The vacancy–fluorine complex (V_Si–Fᵢ) in elemental silicon (charge state -1, Cs symmetry) was studied in RPBE at r²SCAN's lattice (remark: the ground state's spin is unsure), where its length of the F–Si bond at the defect center in a supercell of 64 lattice sites with single-k-point sampling equals 1.654 Å.
The fluorine–vacancy complex (F_O–V_O) in α-quartz silicon(IV) oxide (defect charge 0, C1 point symmetry) was studied in r²SCAN, where its length of the defect's F-Si bond equals 1.586 Å and its total magnetic moment (spin contribution) equals 1 μB.